Computed values

## bare Ru(0001) slab, reaction C8H18O3P* → C8H17* + HO3P* at a full inhibitor layer of octylphosphonic acid (bound by OctPO3H2 → PC8H18O3* + ½ H2; 5.7 per nm²), supercell area of 1.57 nm²
transition-state theory on r²SCAN+rVV10 results
remark: this method missed its lab check on layers' densities and losses; a product that is written as adsorbed lies loose; faster ways of decomposing weren't searched; the product can fall back, so it assumes a further step that takes 1 s; the products may lie far above their lowest places; with estimated vibrations
log10 of the net rate per site in s⁻¹ at 150 °C, ignoring competing reactions: -22.9
log10 of the net rate per site in s⁻¹ at 250 °C, ignoring competing reactions: -15.9
log10 of the net rate per site in s⁻¹ at 350 °C, ignoring competing reactions: -12.0
log10 of the net rate per site in s⁻¹ at 450 °C, ignoring competing reactions: -10.3

## a-HfO$_2$ (6.7 OH/nm²), reaction O-H* + HfCp(NMe2)3 → O-Hf(C5H5)(NMe2)2* + HNMe2 (HfCp(NMe2)3 = (cyclopentadienyl)tris(dimethylamido)hafnium) at a full inhibitor layer of benzotriazole (bound by benzotriazole + OH* → C6H4N3* + H2O; 4.2 per nm²), 1.19 nm² periodic slab, gas held at 10 Pa
transition-state theory on rev-vdW-DF2//r²SCAN+rVV10 results
remark: not checked against measurements; a surface atom is drawn up, over an unknown barrier; from a constrained structure, not a true saddle; one patch of a glass that a learned potential made; with estimated vibrations
log10[k(250 °C)/s⁻¹] for the adsorbed precursor state reacting: -34.2

## bare Co(0001), bis(cyclopentadienyl)cobalt adsorbed on a full inhibitor layer of acetic acid (bound by AcOH → C2H3O2* + ½ H2; 6.8 per nm²), less one molecule per cell,, 1.47 nm² cell
transition-state theory on r²SCAN+rVV10 results
remark: not checked against measurements; its electronic state is in doubt; the inhibitors move aside, over an unknown barrier; with estimated vibrations
Arrhenius activation energy of molecular desorption at 250 °C: 0.41 eV
log10 of the attempt frequency for molecular desorption in s⁻¹ at 250 °C: 16.5
log10[k$_{des}$,mol (s⁻¹)] at 150 °C: 11.6
log10[k$_{des}$,mol (s⁻¹)] at 250 °C: 12.5

## α-cristobalite SiO$_2$(101) at a coverage of 4.9 Cl nm⁻², bis(ethylbenzene)molybdenum adsorbed, supercell area of 1.63 nm²
r²SCAN+rVV10 results
shortest H–Cl distance between the molecule and the surface (H in the molecule, Cl in the surface): 2.79 Å
Bader charge of the adsorbate: 0.02 e